Calculated properties

At the DFT-PBEsol level, orthorhombic Ni3S (Cmcm, No. 63) (constrained to the Pd3S lattice) shows a lowest zone-centre optic mode frequency (negative when imaginary) of -65.91 cm-1. At the SevenNet-0 (machine-learned potential) level, rhombohedral Cr2Ge2STe3 (R3m, No. 160) (remark: doubtful: it relaxed to a cell whose proportions differ from the given one's by over 8%; without LO-TO splitting) shows an ω_max(Γ) of 218 cm-1.